First-principles data

crystal	space group	functional	shortest center-to-vertex distance in the Sb coordination polyhedron [Å]	maximum first-shell Sb–neighbour separation r_max [Å]
BiFe2O6Sb	Cm, #8	DFT-PBE	2.053	2.089
Sb2STe2	C2/m	PBE+D3(BJ)	2.641	3.156